First-principles data

Compound; Case; Functional; Remark; Result
gas-phase negative ion formation via e⁻ + SeO2Cl → SeO2⁻ + Cl; -; B2GP-PLYP-D3(BJ)//ωB97X-D3(BJ); not checked against measurements; thermodynamic threshold (T = 0 K) -1.38 eV
amorphous hydrogenated silicon carbonitride (a-SiCN:H) containing 39 at.% hydrogen (Si36N22C28H54 model); reaction Si-N + H2 → Si-H + H-N of one molecule with one Si-N bond, at one 1.75 Å bond picked for a low transition state, with the attacked Si bonded to 2 N and 2 C, and the leaving N to 1 H and 2 Si at angles of 108° and 115° to the bond; r2SCAN+rVV10; "this method missed its lab check on reaction energies; the glass is a bond-switching model; the attacked bond doesn't fully break"; ΔE_r with respect to the isolated gas molecule and the empty glass host (exothermic if < 0) 0.83 eV
an isolated pair of neutral Ge and Ru atoms; lowest electronic state found, head-on collision, by centre-of-mass energy; scalar-relativistic MP2; "not checked against measurements; far from CCSD(T), as second order isn't enough"; "closest-approach distance at 1 eV 1.672 Å; closest-approach distance at 3 eV 1.623 Å; closest-approach distance at 10 eV 1.501 Å"
N dangling bond (backed by three Ga) near the interface of Al₂O₃ on Al₀.₂₅Ga₀.₇₅N(0001); N-polar Al₀.₂₅Ga₀.₇₅N(0001̄) in contact with Al₂O₃, site in Al₀.₂₅Ga₀.₇₅N 1.2 Å from interface 2, electron chemical potential at the Al₀.₂₅Ga₀.₇₅N VBM, H₂ molecules as reservoir; DFT-r2SCAN; "one site in one model; not checked against measurements"; "defect formation energy from the H-passivated site, charge state 0 2.43 eV; defect formation energy from the H-passivated site, charge state -1 3.42 eV"
beta-Si3N4; pair made of a substitutional P impurity at the Si site and H in an interstitial position, net spin 1 μB at charge +1 and 0 μB at charge 0; DD-r2SCAN; "it has rearranged away from the named sites; one charge is never the lowest (negative U); such values missed their lab check"; emission FWHM at 0 K for electron capture in charge state +1 0.69 eV
amorphous indium gallium zinc oxide with an atomic ratio of In:Ga:Zn = 3:2:1; "O atom (neighbours In at 2.08 Å (which has 4 O), In at 2.10 Å (6 O), In at 2.11 Å (5 O), In at 2.23 Å (6 O); 2.82 Å from the defect) at an O vacancy (charge +2; the missing O was bonded to 4 In; nearest metals In at 2.4 Å, In at 2.6 Å, In at 2.6 Å, In at 2.7 Å and Ga at 3.8 Å)"; DFT-r2SCAN; "not checked against measurements; a learned potential made the glass; without the cell's charged background, about 0.2 eV higher per unit of positive charge; with the core hole its sign may differ"; "ΔE_B(O 1s, initial state) with respect to the pristine-film O average -0.02 eV; initial-state contribution to the O 1s binding energy shift, referenced to the same atom with no defect present 0.44 eV"
OH/Si(111) (1 ML, atop); "surface O atom (bonded to Si, and to Hf of the adsorbate; 0.1 Å below the adsorbate-free surface's top heavy atom) beside the adsorbed product of the step O-H* + HfCl4 → O-HfCl3* + HCl, coverage 0.87 per nm²"; PBEsol ΔSCF on r2SCAN+rVV10 geometries; "its lab check passed, but had no case like this; an idealized termination; the product may have lower forms"; O 1s core ionization energy (relative to the vacuum level of the surface with no adsorbate, calibrated using one experimental peak) 534.98 eV
SiHCl3 on a (2×2)-O overlayer at hcp hollows on Ru(0001), θ_O = 1/4 ML; coverage 0.99 per nm², reacted: split into SiCl2 (on O and Ru), H (on Ru) and Cl (on Ru), 1 Si-H and 1 Si-Cl bonds opened; rev-vdW-DF2; -; d_min(Si_ads-Ru_surf) 2.39 Å